r2SCAN run on Sr2YCu3O7 (space group Pmmm) finished: shear modulus = 61.9 GPa, Young's modulus = 162 GPa, Poisson ratio = 0.31, density = 5.83 g/cm³, hydrostatic bulk modulus = 137 GPa, universal anisotropy index = 0.86
r²SCAN+rVV10 run on TiP2S8 (space group P-4n2) finished: shear modulus = 7.6 GPa, Young's modulus = 20.0 GPa, Poisson ratio = 0.32, density = 2.30 g/cm³, hydrostatic bulk modulus = 15.4 GPa, universal anisotropy index = 3.6